Calculated properties

[DFT-r2SCAN] CaOs2 (P63/mmc): formation energy from the elements = 0.06 eV per atom
[DFT-HSE06] BiSb3O6 (P4332): calculated band gap = 3.76 eV